[r2SCAN+rVV10 on rescaled PBEsol geometries] Ni (Fm-3m), solute Au on the (111) surface, unreconstructed, with the B step (close-packed, with a triangular microfacet), on the vicinal (332) surface with terraces 11.3 Å wide, one Au per 7.3 Å of step, with Au as an adatom on the terrace, in an fcc hollow: atomic magnetic moment of gold = 0.1 μ_B
[r2SCAN] amorphous Ti37Al27C36 with one added Au atom, seeded in the largest open-volume sites and relaxed, site-averaged (remark: a learned potential made the glass): magnetic moment on Au at the transition state for the lowest-energy-barrier hop = 0.0 μ_B, nearest-neighbor distance of Au at the saddle point of the lowest-barrier hop = 2.41 Å